Simulation summary

According to DFT-HSE06, the Nb_Hf-F_O complex in monoclinic hafnia (charge +1, spin 1/2, on the O site with 3 Hf at a mean 2.08 Å, about C1 symmetry, nucleus: O with 1 Nb at 2.14 Å and 3 Hf at 2.14 to 2.26 Å, 2.14 Å from the atom with the most spin) has a principal component of A(¹⁷O) with the smallest absolute value of 3.55 MHz, a ¹⁷O A-tensor eigenvalue of intermediate magnitude of 5.60 MHz, a principal component of A(¹⁷O) with the largest absolute value of -8.44 MHz and a core-polarization contribution to the ¹⁷O isotropic hyperfine coupling constant of 1.69 MHz.